First-principles data

Compound & Case & Method & Remark & Result \\
\hline
gas-phase reaction Fe(C4H6)(CO)3 → Fe(C4H6)(CO)2 + CO & C4H6: butadiene & r2SCAN-D4//PBE0-D3(BJ) & this method missed its lab check; a ground state's spin is unsure & bond-breaking enthalpy at 298 K 216.8 kJ mol⁻¹ \\
gas-phase reaction Si(NHMe)(OMe)3 → Si(OMe)3 + NHMe & - & PBE0-D3(BJ) & not checked against measurements & bond-breaking enthalpy at 298 K 431.6 kJ mol⁻¹; reaction entropy at 298 K and 1 bar 180 J/(mol K) \\
the gas-phase reaction Ru(EtCp)(dmpd) → Ru(dmpd) + EtCp & dmpd: 2,4-dimethylpentadienyl & ωB97M-V//PBE0-D3(BJ) & not checked against measurements; unsure, as CCSD(T) disagrees & bond-breaking enthalpy at 298 K 527.8 kJ mol⁻¹; ΔG$_r$ at 298 K and 1 bar 458 kJ mol⁻¹; ΔG$_r$ at 500 K and 1 bar 409 kJ mol⁻¹; ΔG$_r$ at 700 K and 1 bar 360 kJ mol⁻¹ \\
gas-phase reaction Ti(NMe2)4(py) → Ti(NMe2)4 + pyridine & py: pyridine & ωB97M-V//PBE0-D3(BJ) & not checked against measurements & bond-breaking enthalpy at 298 K 28.7 kJ mol⁻¹; ΔG$_r$ at 298 K and 1 bar -27 kJ mol⁻¹; ΔG$_r$ at 500 K and 1 bar -65 kJ mol⁻¹; ΔG$_r$ at 700 K and 1 bar -103 kJ mol⁻¹ \\